Calculated properties

According to r2SCAN, Cu2MgSiO4 [C2/m] (remark: without LO-TO splitting) has a highest Γ-point phonon frequency of 790 cm^-1. At the r2SCAN level, Hf2In6LaZn3 [C2/m] shows an E_form of -0.26 eV per atom. According to r2SCAN50, CaMn3O6 [R3] has a highest spin moment of any atom of 4.407 Bohr magnetons. In experiments on AgInSe2 (I-42d), the formation enthalpy is -241.8 kJ/mol. According to PET-OMAD-S (machine-learned potential), chalcopyrite AgInSe2 has an E_form of -0.37 eV per atom. According to optB88-vdW, PtS2O8 [C2/m] has a V/N of 13.1 Å^3/atom. According to HSE06, BO2SY [Cmc21] has a theoretical density of 2.947 g cm⁻³, an average nearest-neighbor distance of 1.799 angstrom, a lattice constant a of 5.354 angstrom, a cell length b of 16.63 angstrom, a c lattice constant of 4.146 angstrom and a mean interatomic distance between sulfur and its 5 nearest neighbouring atoms of 2.840 angstrom. In the lab, CaF2 (Fm-3m) shows a thermal conductivity of 10 W/(m K) (cubic). According to r2SCAN, CaF2 [Fm-3m] has a lowest q = 0 optical phonon frequency ν_opt (minus sign if imaginary) of 262.3 cm^-1, an average lattice thermal conductivity at 300 K of 10.98 W/m·K and an isotropic average of the lattice thermal conductivity tensor at 300 K in the absence of isotopic disorder of 11.04 W/m·K. At the MACE-MPA-0 (machine-learned potential) level, BaLiSn [P63/mmc] shows a K_0 of 11 GPa. According to MACE-MPA-0 (machine-learned potential), PtSiTi [F-43m] (at 12 GPa) has a V/N of 16.2 Å^3/atom. At the r2SCAN level, Al2RuCu [Fm-3m] (on the lattice of Ti2RuCu) shows a density of states N(E) averaged over approximately E_F ± 0.2 eV of 0.418 states/eV per atom, an average Fermi velocity of 6.785 10⁵ m/s, a ħω_p (directional average) of 6.185 eV and an orientationally averaged ρλ figure of merit of 9.538 10⁻¹⁶ Ω m². According to PBEsol, AlAs6Ga2In3 [P3m1] has a K_0 of 61 GPa. According to PET-OMat-S (machine-learned potential), As2NiScSr [I-4m2] has a V/N of 21.6 Å^3/atom.